Computed values

Crystal, Space group, Case, Theory, "Ballistic-limit conductance per cross-sectional area, current crossing the (0001) plane [×10¹⁵ S/m²]", "Ballistic-limit conductance per cross-sectional area, current crossing the (10-10) plane [×10¹⁵ S/m²]", "Ballistic-limit conductance per cross-sectional area, current crossing the (11-20) plane [×10¹⁵ S/m²]", "Ballistic-limit conductance per cross-sectional area, current crossing the (10-11) plane [×10¹⁵ S/m²]"
covellite CuS, P63/mmc, r2SCAN structure, DFT (PBEsol), 0.143, 0.419, 0.423, 0.412